Calculations on cadmium replacing silver in AgAl₅ in C2/m (substituted fraction x = 1/6) with r²SCAN yield a substitution energy of 0.61 eV.
Calculations on carbon replacing germanium in 2H-GeSi (substituted fraction x = 1/24) with GGA-PBEsol (remark: doubtful) yield a substitution energy of 1.28 eV.
With GGA-PBEsol, we obtain for oxygen replacing carbon in CMo₃N₃Ti in P3m1 (substituted fraction x = 1/4) a substitution energy of -1.40 eV.
With r²SCAN+D3(BJ), we obtain for Sb substituting for S (site 4 of 5) in W2Mo2S5Se3 in P3m1 (1 in 15) a substitution energy of 2.89 eV.
Calculations on niobium replacing titanium in HfO₄Ti in P2₁2₁2 (substituted fraction x = 1/4) with GGA-PBEsol yield a substitution energy of 1.60 eV.
With PET-OMat-S (machine-learned potential), we obtain for Ru substituting for Re (site 2 of 4) in MoRe2Se4 in P1 (1 in 8) a substitution energy of 0.11 eV.
With SevenNet-0 (machine-learned potential), we obtain for bismuth replacing selenium (next to 3 Ti) in HfSe₄Ti in P3̄m1 (substituted fraction x = 1/16) (remark: doubtful: it includes the strain energy of another functional's geometry) a substitution energy of 1.65 eV.
With GGA-PBEsol, we obtain for vanadium replacing titanium in MnO₆Sr₂Ti in P4/mmm (substituted fraction x = 1/4) (remark: not the ground state) a substitution energy of 1.26 eV.
With PET-MAD-S 1.6 (machine-learned potential), we obtain for arsenic replacing antimony in BiLa₄Sb in I4mm (substituted fraction x = 1/5) a substitution energy of -0.24 eV.
Calculations on bismuth replacing silicon (site 1 of 3) in Ge₃N₈Si₃ in Pm (substituted fraction x = 1/6) with PET-OMat-S (machine-learned potential) yield a substitution energy of 7.14 eV.
With optB88-vdW, we obtain for antimony replacing tin in kesterite Cu₂Se₄SnZn (substituted fraction x = 1/4) (remark: doubtful: it includes the strain energy of another functional's geometry) a substitution energy of 0.99 eV.
With PET-OMat-S (machine-learned potential), we obtain for chlorine replacing selenium in AgSe₂Sn in R3̄m (substituted fraction x = 1/14) a substitution energy of -0.76 eV.
With r²SCAN+rVV10, we obtain for yttrium replacing niobium in C₄NbSi₃ in P3m1 (substituted fraction x = 1/4) (remark: doubtful: it includes the strain energy of another functional's geometry) a substitution energy of 0.14 eV.
Calculations on Cr substituting for W in 3R-WS2 in R3m (1 in 16) with GGA-PBE (remark: doubtful: it includes the strain energy of another functional's geometry) yield a substitution energy of 0.73 eV.
Calculations on Se substituting for Br in Na6O2BrCl in Fm-3m (1 in 4) with WC (remark: doubtful: it includes the strain energy of another functional's geometry) yield a substitution energy of 2.07 eV.
Calculations on cadmium replacing indium (site 4 of 4) in AsIn₄P₃ in R3m (substituted fraction x = 1/16) with r²SCAN yield a substitution energy of 1.14 eV.
With DFT-LDA, we obtain for silicon replacing aluminum in AlAs₃In₂ in I4̄m2 (substituted fraction x = 1/5) (remark: doubtful: it includes the strain energy of another functional's geometry) a substitution energy of 1.75 eV.
Calculations on Sr substituting for Ba in BaPtP in P213 (1 in 8) with r²SCAN yield a substitution energy of 0.08 eV.
With r²SCAN+rVV10, we obtain for bromine replacing selenium in S₃SeW₂ in P3̄m1 (substituted fraction x = 1/6) a substitution energy of 1.45 eV.
With optB86b-vdW, we obtain for selenium replacing tellurium in SiSnTe in P4/nmm (substituted fraction x = 1/8) (remark: doubtful: it includes the strain energy of another functional's geometry) a substitution energy of -0.37 eV.
With SevenNet-l3i5 (machine-learned potential), we obtain for yttrium replacing strontium in B₄C₄SrZr in P4/m (substituted fraction x = 1/4) a substitution energy of -1.46 eV.
Calculations on yttrium replacing zirconium in HfO₈TiZr₂ in C222 (substituted fraction x = 1/6) with GGA-PBEsol yield a substitution energy of 2.63 eV.
Calculations on manganese replacing nickel in CNi₃ in R3̄c (substituted fraction x = 1/24) with GGA-PBEsol yield a substitution energy of 0.07 eV.
Calculations on cobalt replacing ruthenium in orthorhombic B₂Ru (substituted fraction x = 1/16) with r²SCAN yield a substitution energy of 1.09 eV.
With PET-MAD-S 1.6 (machine-learned potential), we obtain for gallium replacing silicon in Si₃Ti₅ in P6₃/mcm (substituted fraction x = 1/12) a substitution energy of 0.85 eV.
With r²SCAN, we obtain for zinc replacing silver in B1 AgCl (substituted fraction x = 1/16) (remark: doubtful: it includes the strain energy of another functional's geometry) a substitution energy of 0.43 eV.
With PET-MAD-S 1.6 (machine-learned potential), we obtain for zirconium replacing titanium in rocksalt NTi in Fm3̄m (substituted fraction x = 1/16) a substitution energy of 0.49 eV.
Calculations on palladium replacing copper in BiCo₂CuO₄ in P1̄ (substituted fraction x = 1/4) with GGA-PBEsol yield a substitution energy of -0.60 eV.
With SevenNet-0+D3(BJ) (machine-learned potential), we obtain for tin replacing bismuth in demicheleite-(Br) (BiBrS) in Pnma (substituted fraction x = 1/8) a substitution energy of 0.08 eV.
Calculations on tellurium replacing antimony (site 1 of 2) in In₃PSb₂ in P3m1 (substituted fraction x = 1/8) with r²SCAN+D4+SOC yield a substitution energy of 0.06 eV.
Calculations on zirconium replacing bismuth (site 2 of 2) in a sheet of Bi₂InS₂SbTe₄ (substituted fraction x = 1/4) with PET-OMat-S (machine-learned potential) yield a substitution energy of -2.28 eV.
With GGA-PBEsol, we obtain for strontium replacing potassium (6-fold site) in GaK₃O₃ in C2/m (substituted fraction x = 1/12) a substitution energy of -0.23 eV.